Computed values

Q: What does r²SCAN give for Y2Ru2Sn2C (space group C2/m)?
A: The states at Fermi level with spin-orbit coupling is 0.52 per eV per atom.

Q: What does r²SCAN give for Y2Pt6Ga (space group C2/m)?
A: The states at Fermi level with spin-orbit coupling is 0.47 per eV per atom.

Task: estimate the r²SCAN result for MgPt6Sn (space group P4/mmm).
Answer: states at Fermi level with spin-orbit coupling 0.75 per eV per atom

Q: What does r²SCAN give for Zr6RhAu (space group Pm-3)?
A: The states at Fermi level with spin-orbit coupling is 1.26 per eV per atom.